{"compound": "Al₂AgNi", "space_group": "P4/mmm", "method": "LDA", "calculated E_gap [eV]": 0.0}
{"compound": "InAg₅Sr", "space_group": "I-4m2", "method": "r2SCAN+D4", "calculated E_gap [eV]": 0.0}